Simulation summary

We ran DFT (r2SCAN) on the (0001) surface of BiGaTeO6 (space group P-31c) and found that its surface formation energy is 0.77 J/m2.
When the Ga4 Se7 Sr1(100) surface (space group Pc) is calculated with r2SCAN+rVV10, the surface formation energy is 0.54 J/m2.
We ran DFT (r2SCAN) on the (11-20) surface of Ta5Al3B (space group P63/mcm) and found that its surface formation energy is 2.62 J/m2.
When the thortveitite-type indium disilicate(110) surface is calculated with r2SCAN+rVV10, the surface formation energy is 1.18 J/m2.
When the (131) surface of Sc6Sb5Te (space group C2/m) is calculated with r2SCAN+rVV10, the surface formation energy is 0.70 J/m2.
We ran DFT (r2SCAN) on the (111) surface of Ti2GaSi3 (space group Amm2) and found that its surface formation energy is 1.76 J/m2.
When the Ca1 Pb1 Te2(10-17) surface (space group R-3m) is calculated with DFT (r2SCAN), the surface formation energy is 0.33 J/m2.
When the C1 La3 Sb1(11-20) surface (space group P6₃/mmc) is calculated with DFT (r2SCAN), the surface formation energy is 0.64 J/m2.
We ran DFT-PBEsol on the (331) surface of TaV3 (space group Fm-3m) and found that its surface formation energy is 2.84 J/m2.
When a (100) slab of iron aluminate (FeAl₂O₄) (space group Fd-3m) is calculated with DFT (r2SCAN), the surface formation energy is 1.42 J/m2.
When the O6 Ru1 Sr2 Ta1(110) surface (space group P2₁/c) is calculated with DFT (r2SCAN), the surface formation energy is 1.41 J/m2.
When the (010) surface of VW2Mo2 (space group C2/m) is calculated with DFT (r2SCAN), the surface formation energy is 3.25 J/m2.
We ran r2SCAN+rVV10 on the (511) surface of pyrite-type ZnSe2 (space group Pa-3) (remark: may be polar) and found that its surface formation energy is 0.52 J/m2.
We ran r2SCAN+rVV10 on the (311) surface of Bi5Se8 (space group F-43m) and found that its surface formation energy is 0.29 J/m2.
When the Mg6 Mn1 O8 Sr1(112) surface (space group P4/mmm) is calculated with r2SCAN+U, the surface formation energy is 1.67 J/m2.
We ran r2SCAN+rVV10 on the S2 Sc2 Te1(010) surface (space group Immm) and found that its surface formation energy is 0.55 J/m2.
We ran DFT (r2SCAN) on the Ga1 Hf2 N1 Zr1(010) surface (space group Cmcm) and found that its surface formation energy is 2.22 J/m2.
When the (331) surface of pyrochlore Y2Hf2O7 (space group Fd-3m) is calculated with DFT (r2SCAN), the surface formation energy is 1.30 J/m2.
We ran DFT (r2SCAN) on the As3 Ge1 In1 Zn1(112) surface (space group I-42d) (remark: may be polar) and found that its surface formation energy is 0.75 J/m2.
When the ordered Mg₀.₄Cd₀.₆Se(510) surface (space group Cmc2₁) is calculated with DFT (r2SCAN), the surface formation energy is 0.39 J/m2.
We ran DFT (r2SCAN) on the Cd1 Hg1 S1 Se1(001) surface (space group I2₁2₁2₁) and found that its surface formation energy is 0.17 J/m2.
When the (10-14) surface of KScS2 (space group R-3m) is calculated with r2SCAN+rVV10, the surface formation energy is 0.50 J/m2.
When the Al3 Hf3 Ti2(11-21) surface (space group P6₃/mcm) is calculated with DFT (r2SCAN), the surface formation energy is 2.10 J/m2.
When the Ga1 In1 Te3(021) surface (space group Cc) is calculated with DFT-PBEsol, the surface formation energy is 0.36 J/m2.